Calculated properties

CuZn2GaTe4 [#121] | DFT-PBEsol | mean atomic volume: 27.3 Å³/atom